When the Pt(111)/Pca2_1-Hf0.5Zr0.5O2(111)/Pt(111) junction in short circuit (6 cation planes thick, ordered alloy, fcc Pt strained to fit the film, abrupt single-domain model, polarization counted from cubic fluorite, with Ta in place of all the outermost cations and 1/2 O added for each outermost cation at its top interface, polarized away from the top interface) is calculated with r2SCAN+rVV10 (remark: not checked against measurements; an electrode reconstructed), the out-of-plane polarization in the film's middle as a share of the bulk's is 114 %.